DFT results

N_O in low-density a-InGaZnO$_4$ (4.75 g/cm³), threefold O site in the pristine host, with Ga at 1.83 Å and In at 2.10 and 2.21 Å by HISS (remark: a learned potential made the glass; not checked against measurements, and a related check on crystals missed; one site in one model) -> charge-state transition level (+1/−1) under the CBM 1.57 eV, charge-state transition level (+1/−1) referenced to the VBM 1.89 eV
InP, O at an interstitial site (O$_{\mathrm{i}}$), neutral charge state, defect density 1×10²⁰ cm⁻³ by r²SCAN + T-matrix and Boltzmann transport (remark: this method missed its lab check; rough, as an atom is too loosely held to be harmonic) -> lattice thermal conductivity at 300 K with defect scattering from force-constant changes only (defect mass neglected) 25.9 W/m·K
α-quartz O$_2$Si (P3$_2$21), P-for-Si substitution (PSi), M$_{tot}$ = 1 μ_B at q = 0, M$_{tot}$ = 0 μ_B at q = -1, metastable state at q = -1 by HISS (remark: one charge is never the lowest (negative U); such values missed their lab check) -> vertical emission energy for radiative capture of an electron by the defect in charge state 0 0.21 eV, vertical defect-to-conduction-band transition energy, initial charge -1 4.58 eV, vertical emission energy for radiative hole capture at charge state -1 4.39 eV, E$_{abs}$ for hole photoemission to the valence band from q = 0 (vertical) 8.77 eV
gaseous GaF(OH)⁺, singlet, cation of: fluoro(hydroxo)gallium by ωB97X-D3(BJ) -> zero-point energy E$_{ZP}$ 0.412 eV
monoclinic AlCu (C2/m), off-center substitutional Cl at the Al site, Al sublattice 4i, first neighbor Cu, first-neighbor distance 2.43 Å, cell choice β = 125° by RPBE + defect scattering theory (remark: not checked against measurements) -> average residual resistivity per at.% over crystal directions, dilute limit 22.9 μΩ cm per at.%
isolated neutral S–Cs atom pair, lowest-energy spin-unrestricted solution found by scalar-relativistic r²SCAN -> total spin squared ⟨S²⟩ at an interatomic distance of 0.25 Å 4.75, total spin squared ⟨S²⟩ at an interatomic distance of 0.3 Å 2.15, total spin squared ⟨S²⟩ at an interatomic distance of 0.35 Å 3.75, total spin squared ⟨S²⟩ at an interatomic distance of 0.4 Å 0.76, total spin squared ⟨S²⟩ at an interatomic distance of 0.45 Å 0.76, total spin squared ⟨S²⟩ at an interatomic distance of 0.5 Å 3.76
the reaction Ir(chd)* + O* → Ir(cyclo[CH2CHCHCHCHCH])* + OH* on Ir(211), chd: 1,3-cyclohexadiene by rev-vdW-DF2 (remark: this method puts whole depositions too far uphill) -> ΔE of reaction with adsorbates at infinite separation -0.29 eV
OH/NH-covered β-Si$_3$N$_4$(0001), with 6.0 OH nm⁻² and 6.0 NH nm⁻², reaction OH* + BuSH → SBu* + H2O (BuSH = butanethiol), 10 Pa gas pressure, 1.50 nm² cell by transition-state theory on HSE06-D3(BJ)//r²SCAN+rVV10 (remark: not checked against measurements; the slab has a lower form) -> −k$_B$ d ln k$_{des}$/d(1/T) of the gaseous product at 250 °C 0.34 eV, 250 °C desorption rate constant of the gaseous product, as log10(k/s⁻¹) 12.8
Ni2Si (Pnma), interstitial Si by PBEsol + transition-state theory with r²SCAN vibrations (remark: the same calculation in r2SCAN missed its lab check on diffusion in compounds; its lowest form is Si on Ni's site plus Ni interstitial) -> log₁₀ of the defect's own diffusivity parallel to b (cm²/s, not multiplied by defect concentration) at 300 °C -8.9
Rh on Ta's site in amorphous Ta50N32O18, mean over sites by DFT-r2SCAN (remark: not checked against measurements; a learned potential made the glass; some hops differ from the host atom's; sites were chosen for an easy hop of the host's atom) -> binding energy to a neighboring Ta vacancy (positive = attractive) -0.15 eV
wurtzite Al0.75Sc0.25N with Ga on 16.7% of the cation sites, (0001) film at +2% biaxial strain, one quasi-random Al28Sc12Ga8N48 cell, single domain by DFT-PBEsol (remark: not checked against measurements) -> piezoelectric tensor component e$_{33}$ 2.75 C/m2, piezoelectric tensor component e$_{31}$ -0.62 C/m2, piezoelectric tensor component e$_{15}$ -0.17 C/m2, effective piezoelectric stress coefficient e$_{31}$,f of a clamped film -2.34 C/m2
4H-SiC (P63mc), interstitial W, 4H polytype, charge +3, spin 1/2, about Cs symmetry, nucleus: C with 4 Si at 1.77 to 1.90 Å, 4.09 Å from the atom with the most spin, mean of 2 alike by r²SCAN on HSE06 geometries -> net spin within the atom's Voronoi cell 0.014 electrons
extra Al atom in organosilicate glass (SiCOH) with CH$_2$ as a quarter of its bridges, net charge +1, mean of the cells by DFT-r2SCAN (remark: the glass is a bond-switching model) -> Bader charge of Al at the start of migration 2.43 e, M$_{tot}$ (initial state of migration) 0 μB, shortest interatomic distance to Al in the initial state of migration 1.57 Å, strain energy of the glass in the initial state of migration 5.94 eV
cubic BN (F$\bar{4}$3m), F at an interstitial site (F$_{\mathrm{i}}$), charge state +1 by HSE06 (partly with r²SCAN force constants) + T-matrix (remark: not checked against measurements; the defect's scattering is probably a little low; a weak resonance can come from the cell's size; from a small supercell, whose images affect the defect strongly) -> resonant frequency of phonon–defect scattering 4.1 THz
Mo (Im-3m), coherent twin boundary on (112), under 3% tensile strain along the plane's normal, counting the work against that constant stress by LDA on r²SCAN geometries (remark: not checked against measurements) -> fault energy per unit area 497 mJ/m²
(111) face of platinum with one silicon atom incorporated substitutionally in its first atomic layer by rev-vdW-DF2 -> Si height above the topmost atoms of the clean surface -0.28 Å, displacement Δr of Si from its nominal lattice site 0.28 Å, minimum Si–Pt interatomic distance 2.54 Å, atoms-in-molecules (AIM) charge of silicon 0.90 e, maximum host-atom displacement 0.05 Å
Yb-doped layered hexagonal GaN (4.17% of cation sites, layers held flat), 0 GPa, Ga$_{46}$Yb$_2$N$_{48}$ quasirandom supercell, single configuration by r²SCAN+rVV10 (remark: not checked against measurements) -> lattice parameter a 3.329 Å, lattice constant c 4.697 Å
isolated system of two neutral arsenic atoms, minimum-energy electronic state among those found by scalar-relativistic r²SCAN -> highest occupied molecular orbital energy at a separation of 0.6 Å -2.72 eV, highest occupied molecular orbital energy at a separation of 0.7 Å -2.49 eV, highest occupied molecular orbital energy at a separation of 0.8 Å -2.78 eV, highest occupied molecular orbital energy at a separation of 0.9 Å -3.24 eV, highest occupied molecular orbital energy at a separation of 1 Å -3.76 eV, highest occupied molecular orbital energy at a separation of 1.1 Å -4.29 eV
AsGa, C-vacancy pair (CAs–VAs), charge +2, atom: As with 4 Ga at 2.39 to 2.50 Å, 4.0 Å from the defect by r²SCAN ΔSCF (remark: such values missed their lab check; one k-point can split like atoms by about 0.3 eV) -> change in arsenic 3d binding energy from its perfect-crystal value 0.58 eV, initial-state term of ΔE$_B$(As 3d) (defective minus perfect crystal) 0.60 eV, core-hole screening component of the arsenic 3d XPS chemical shift vs. the defect-free crystal -0.02 eV
GaN in the P63mc structure containing 9.2×10²⁰ beryllium impurities per cubic centimeter on 2.08% of the gallium lattice positions, periodic neutral impurities, r2SCAN lattice of the undoped host, spin-orbit coupling neglected by TASK on r²SCAN geometries (remark: not checked against measurements) -> band velocity renormalization v/v$_{undoped}$ at the Fermi surface (corrected for Brillouin-zone folding) 0.98, retained spectral weight (unfolded band, Fermi surface) 94 %, proportion of the band's wavefunction weight on Be sites at E = E$_F$ 0.4 %, host band weight on the substitution site before doping (at the Fermi surface) 0.5 %
cubic Si (Fd$\bar{3}$m), relaxed (111)[11$\bar{2}$] shear, constant hydrostatic P = 4 GPa, stress and strain measured from the pressurized state by DFT-r2SCAN -> effective elastic constant of the slowest sound wave at shear strain γ = 24.5% 9.3 GPa
Hacac adsorbed on Rh(211), Hacac: acetylacetone (enol) by r²SCAN+rVV10//rev-vdW-DF2 (remark: the same calculation in rev-vdW-DF2 missed its lab check on binding energies; the slab's lower magnetic state isn't used) -> free energy of adsorption with harmonic vibrational contributions at 200 °C and 10 Pa -1.01 eV, free energy of adsorption with harmonic vibrational contributions at 300 °C and 10 Pa -0.72 eV, free energy of adsorption with harmonic vibrational contributions at 400 °C and 10 Pa -0.44 eV
aqueous-phase reaction of H2O with Si(OH)$_3$-SiH$_3$ (Si cluster model) that breaks the Si-Si bond, model with 3 extra explicit waters, reacting associatively in pure water by ωB97M-V/C-PCM//B3LYP-D4 (remark: this method missed its lab check) -> Gibbs energy ΔG of the post-reactive complex relative to the reactants at infinite separation (25 °C) -100.8 kJ/mol
the Σ33 (118)[1-10] symmetric tilt grain boundary in bcc W by r²SCAN + Landauer transport (remark: this method missed its lab check; may not be converged) -> specific resistance 1.00 fΩ m², R̄ 46.9 %, specific Landauer conductance (per unit area) 0.4684 ×10¹⁵ S/m²